{"compound": "Ga4Al2P3Sb3", "space_group": "#156", "system": "Zn at the Ga position (site 4 of 4), 1 in 12", "method": "DFT-LDA", "remark": "doubtful: it includes the strain energy of another functional's geometry", "energy of substitution [eV]": 0.11}
{"compound": "SrTeO3", "space_group": "#14", "system": "Bi at the Te position, 1 in 8", "method": "SOGGA11", "remark": "doubtful: it includes the strain energy of another functional's geometry", "energy of substitution [eV]": 1.94}
{"compound": "intermetallic LaPd9In2", "space_group": "#123", "system": "Mg at the In position, 1 in 4", "method": "PET-MAD-S 1.6 (machine-learned potential)", "energy of substitution [eV]": 0.07}
{"compound": "Ga6P3As2Sb", "space_group": "#8", "system": "Sn at the As position (site 2 of 2), 1 in 6", "method": "r²SCAN", "remark": "doubtful", "energy of substitution [eV]": 1.79}
{"compound": "perovskite YGaO3", "space_group": "#62", "system": "Cd at the Ga position, 1 in 8", "method": "HSE", "remark": "doubtful: it includes the strain energy of another functional's geometry", "energy of substitution [eV]": 5.10}
{"compound": "Hf10In3Sb3", "space_group": "P-62m", "system": "Zn substituting for In, 1 in 6", "method": "GGA-PBEsol", "energy of substitution [eV]": -0.02}
{"compound": "HfZr3C2", "space_group": "P-3m1", "system": "N substituting for C (next to 6 Zr), 1 in 12", "method": "r²SCAN", "energy of substitution [eV]": -2.01}
{"compound": "intermetallic InSn", "space_group": "#187", "system": "Pb at the In position, 1 in 18", "method": "HSE", "energy of substitution [eV]": 0.03}